When the decomposition of adsorbed SiBrCl₂ to adsorbed SiBrCl and adsorbed Cl on silicon-terminated HfSi(210) (indexed with b < c < a) is calculated with harmonic transition-state theory on RPBE//rev-vdW-DF2, the log10 of the forward rate coefficient in s⁻¹ at 200 °C is 11.8, the log10 of the forward rate coefficient in s⁻¹ at 300 °C is 12.0, the log10 of the forward rate coefficient in s⁻¹ at 400 °C is 12.1 and the log10 of the backward rate constant in site⁻¹ s⁻¹ at 300 °C and unit coverages is 9.0.

We ran HISS on a Ge monovacancy in the vicinity of the Si₀.₇₅Ge₀.₂₅(110)/SiO₂ interface with Si₀.₇₅Ge₀.₂₅ epitaxially strained to Si (4.6 Å deep in Si₀.₇₅Ge₀.₂₅, measured from interface 2, 4-fold coordinated by Si) (remark: one site in one model; shallow levels aren't counted; the defect moves or rebonds away from this site) and found that its q(EF = E_VBM), Si₀.₇₅Ge₀.₂₅ is 1 e and its equilibrium charge state with EF at the conduction band edge of Si₀.₇₅Ge₀.₂₅ is -2 e.

When an O atom (bonded to 1 In, 1 Ga and 1 Zn; 3.63 Å from the defect) at an O vacancy holding one H (charge +1; as H on metal; the missing O was bonded to 1 In, 1 Ga and 2 Zn; nearest metals Zn at 1.9 Å, Zn at 1.9 Å, In at 2.2 Å, Ga at 2.5 Å and Ga at 3.6 Å) in amorphous InGaZnO_x (In/Ga/Zn molar ratio 1/4/1) is calculated with r²SCAN (remark: such values missed their lab check; a learned potential made the glass), the oxygen-17 quadrupolar coupling C_Q is 5.55 MHz and the η (EFG) is 0.27.

We ran RPBE-D3//r2SCAN+rVV10 on WF₆ adsorbed on the bare a-Al₂O₃ surface (a = amorphous) (coverage 0.90 per nm², reacted: split into WF5 (on Al and O) and F (on Al), 1 W-F bond opened) (remark: not checked against measurements; one small patch, and a learned potential made the glass; other products may be lower) and found that its reactive adsorption energy from the gas (negative if exothermic) is -2.41 eV.

We ran HISS on a substitutional N impurity at the O site in cubic scandium(III) oxide in Ia-3, cubic (spin state with total moment 0 μB for defect charge +1 and 1 μB for defect charge 0) and found that its configuration coordinate displacement ΔQ for the +1/0 transition is 4.36 amu^½ Å and its max. atomic displacement, +1/0 is 0.74 Å.

When the gas-phase formation of WH(O)₂Cl and SiCl(CH₃)₃ from WO₂Cl₂ and SiH(CH₃)₃ via ligand exchange is calculated with PW6B95-D3(BJ)//ωB97X-D3(BJ) (remark: not checked against measurements), the 298 K activation enthalpy for the singlet channel measured from the separated-reactant asymptote is 68.2 kJ mol⁻¹.

When magnesium cluster (n = 5) on a bare InP(110) substrate (unreacted with the surface) is calculated with PBEsol (remark: the same calculation in r2SCAN+rVV10 missed its lab check; a larger cell may hold a lower, longer shape; the flat form isn't level), the relative energy of the upright or heaped isomer with respect to the flat-lying isomer is 0.77 eV.

When an O atom (bonded to 1 In and 3 Zn; 3.30 Å from the defect) at an O vacancy (charge +2; the missing O was bonded to 1 In and 3 Zn; nearest metals Zn at 2.4 Å, In at 2.4 Å, Zn at 2.5 Å, Zn at 2.7 Å and Zn at 2.9 Å) in a-In-Zn-O (cation ratio In:Zn = 1:3) is calculated with r²SCAN (remark: such values missed their lab check; a learned potential made the glass), the oxygen-17 quadrupolar coupling C_Q is -0.74 MHz and the η (EFG) is 0.62.

We ran HSE06 on zinc interstitial close to the amorphous HfO₂/amorphous InGaZn₄O₇ interface (5.9 Å into the amorphous HfO2 from interface 1, bonded to 5 O at charge +2) (remark: one site in one model) and found that its M_tot (spin) for charge state +2 is 0.00 μB, its Zn–O bond length, the shortest bond of the Zn atom, in charge state +2 is 1.926 Å and its Q(Zn) from IAO analysis, charge state +2 is 1.53 e.

When an In atom (bonded to 5 O; 3.22 Å from the defect) at interstitial H (charge +1; as a hydroxyl; nearest metals Ga at 2.3 Å, Zn at 2.5 Å, In at 2.6 Å, Ga at 3.0 Å and In at 3.2 Å) in amorphous In-Ga-Zn oxide (In:Ga:Zn = 2:3:1) is calculated with HSE06 on r2SCAN geometries (remark: such values missed their lab check, which had only other elements; a learned potential made the glass; the sign means little, as η is near 1), the ¹¹⁵In C_Q is -134 MHz.

When an O atom (bonded to 3 In and 1 Ga; 3.45 Å from the defect) at an O vacancy holding one H (charge +1; as H on metal; the missing O was bonded to 2 In and 2 Zn; nearest metals In at 1.9 Å, Zn at 2.0 Å, Zn at 2.4 Å, In at 2.6 Å and Ga at 3.5 Å) in amorphous InGaZnO_x (In/Ga/Zn molar ratio 5/1/3) is calculated with LAK on r2SCAN geometries (remark: such values missed their lab check; a learned potential made the glass), the oxygen-17 quadrupolar coupling C_Q is -2.89 MHz.

We ran HSE06 on Mn in an interstitial position in cristobalite-like germanium(IV) selenide in I-42d, tetragonal (remark: a lower state may be missing; a further charge may be stable; this method missed its lab check) and found that its highest stable charge state is 2 e and its lowest value of q among the stable charge states is -2 e.

We ran RPBE on rescaled PBEsol geometries on the (7 11 9) free surface of titanium mononitride (TiN) in Fm-3m, cubic (unreconstructed step, vicinal (111) with Ti-terminated terraces, lowest-energy edge in PBEsol at midway chemical potentials, least-coordinated atom Ti (3 neighbours), 1 extra N atom per period compared with bulk and terraces) (remark: not checked against measurements) and found that its surface energy per unit area (chemical potentials midway between the pure elements' limits) is 2.87 J/m².

We ran TASK on r2SCAN+rVV10 geometries on the short-circuited Ru(0001)/Pca2_1-Hf₀.₅Zr₀.₅O₂(111)/Ru(0001) heterostructure (6 cation planes thick, ordered alloy, hcp Ru strained to fit the film, abrupt single-domain model, polarization counted from cubic fluorite, with Mg in place of all the outermost cations and 1 O removed for each outermost cation at its top interface, polarized away from the top interface) (remark: not checked against measurements) and found that its out-of-plane electric field in the film (negative when opposite to the polarization) is -6.9 MV/cm.

We ran rev-vdW-DF2//r2SCAN+rVV10 on the reaction Hf(acac)2* + F* + Hacac(g) → Hf(acac)3* + HF(g) at a top Hf atom (originally bonded to 6 F) on (-111) HfF₄ surface (lateral cell area of 1.78 nm²) (remark: not checked against measurements; a state may be metastable) and found that its ΔE_rxn for the ligand-uptake step is 0.69 eV.

We ran PBEsol on r2SCAN geometries on Al diffusing by the vacancy mechanism in vanadium mononitride (VN) in P-6m2, hexagonal (Al substituting for N together with an N vacancy as the initial state, whose lowest-energy solute-vacancy complex places Al on an V site) (remark: not checked against measurements; a structure wasn't relaxed in its final electronic state; an upper bound; activation energies built on it missed their lab check) and found that its migration barrier within the (001) plane is 3.02 eV, its upper bound on the migration barrier for three-dimensional diffusion is 3.22 eV and its highest transition-state energy among the impurity hops, referenced to the ground-state impurity–vacancy complex is 1.93 eV.

We ran LAK on r2SCAN geometries on an O atom (bonded to 2 Ga and 1 Zn; 3.55 Å from the defect) at an O vacancy (charge +2; the missing O was bonded to 1 Ga and 3 Zn; nearest metals Ga at 2.1 Å, Zn at 2.7 Å, Zn at 2.8 Å, Zn at 2.9 Å and Ga at 3.2 Å) in a-Ga-Zn-O (cation ratio Ga:Zn = 1:1) (remark: such values missed their lab check; a learned potential made the glass; includes a lasting rearrangement of the glass) and found that its oxygen-17 quadrupolar coupling C_Q is 5.35 MHz.

When the gas-phase reaction Mo(N(CH3)2)4 + cyclo[NHSiH2NHSiH2] → Mo(NHSiH2NHSiH2N(CH3)2)(N(CH3)2)3 (second reactant: a molecular model of a silazane ring of two Si; surface modeled: silicon nitride) is calculated with transition-state theory with Eckart tunneling on ωB97M-V//ωB97X-D3(BJ) (remark: not checked against measurements; a structure keeps a stray imaginary mode; part of the path wasn't followed, so the barrier may be higher; one step's saddle wasn't found in DFT; overstated, as the saddle lies below the reactants), the log10 of the bimolecular rate constant in cm³/(molecule·s) at 100 °C (high-pressure limit) is -15.9, the log10 of the bimolecular rate constant in cm³/(molecule·s) at 200 °C (high-pressure limit) is -15.9, the log10 of the bimolecular rate constant in cm³/(molecule·s) at 300 °C (high-pressure limit) is -15.8 and the log10 of the bimolecular rate constant in cm³/(molecule·s) at 400 °C (high-pressure limit) is -15.7.

When the recoil ejection of F from the surface of fluorinated monoclinic HfO₂(-111) surface with 18.3 F atoms per nm² (single trajectory, topmost F bonded to 1 surface Hf atom and given 7.656 eV of kinetic energy along the outward normal, 1.31 nm² supercell, T = 0 K) is calculated with r2SCAN molecular dynamics, the local magnetic moment in the atomic spheres of the F at 6.35 fs is 0.00 μB, the local magnetic moment in the atomic spheres of the F at 13.81 fs is 0.00 μB, the local magnetic moment in the atomic spheres of the F at 21.24 fs is 0.00 μB, the local magnetic moment in the atomic spheres of the F at 31.92 fs is 0.23 μB, the local magnetic moment in the atomic spheres of the F at 44.6 fs is 0.38 μB and the local magnetic moment in the atomic spheres of the F at 58.98 fs is 0.45 μB.

When Rh migration by the vacancy mechanism in NiSi in Pnma (starting from Rh on Si's site and a vacancy of Si, whose lowest pair has Rh moved to Ni's site, axes b < a < c) is calculated with PBEsol on r2SCAN geometries (remark: not checked against measurements; an upper bound; activation energies built on it missed their lab check), the migration barrier Em (∥ [010]) is 1.12 eV, the upper bound on the migration barrier for three-dimensional diffusion is 1.67 eV and the highest transition-state energy among the impurity hops, referenced to the ground-state impurity–vacancy complex is 0.98 eV.

We ran HSE06 ΔSCF on r2SCAN geometries on a pair made of a substitutional Zn impurity at the In site and a substitutional Zn impurity at the In site in cubic indium sesquioxide (charge 0, on the In site with 6 O at 2.13 to 2.23 Å, atom: In with 5 O at 2.10 to 2.20 Å, 3.5 Å from the defect) (remark: such values missed their lab check, which had only other elements) and found that its In 3d core-level shift relative to the same site in the perfect crystal is 0.28 eV and its In 3d core-level binding energy shift relative to the average over In sites in the perfect crystal is 0.30 eV.

When Fe in an interstitial position in monoclinic gallia (q = +3, 5 unpaired e⁻, directional avg., excl. free-carrier scattering) is calculated with r2SCAN + T-matrix and Boltzmann transport (remark: this method missed its lab check on dopants that give free carriers; the defect's scattering is probably a little low; leaves out scattering by the defect's spin or reorientation), the lattice heat conductivity for 1 × 10¹⁷ defects per cubic centimetre at 300 K is 18.7 W m⁻¹ K⁻¹, the lattice thermal conductivity κL (300 K, 1e18 defects/cm³) is 18.6 W m⁻¹ K⁻¹, the lattice thermal conductivity κl (300 K, 1e19 defects/cm³) is 17.3 W m⁻¹ K⁻¹, the lattice heat conductivity for 1 × 10²⁰ defects per cubic centimetre at 300 K is 12.0 W m⁻¹ K⁻¹ and the lattice thermal conductivity κL (300 K, 1e21 defects/cm³) is 5.72 W m⁻¹ K⁻¹.

When the band of the Mo-Cl stretch of Cl bonded to Mo (one mode per cell) at the reacting site after the step MoO2Cl2 → MoOCl2* + O* on pristine Co(0001) (lateral cell size 0.8 nm²) is calculated with r2SCAN+rVV10 (remark: not checked against measurements; the product may have lower forms), the IR intensity per cell with the field normal to the surface is 22 km/mol.

We ran PBEsol on a 6-atom Bi cluster on bare TaC(100) (unreacted with the surface) (remark: the same calculation in r2SCAN+rVV10 missed its lab check) and found that its relative energy of the upright or heaped isomer with respect to the flat-lying isomer is -0.35 eV.